Calculated properties

According to MACE-MPA-0 (machine-learned potential), CoSe (Cmcm, no. 63) (under biaxial strain of -2% in the (001) plane) has an energy relative to the unstrained structure of 8.611 meV per atom and a half-trace of the in-plane stress tensor (compression negative) of -4.534 GPa.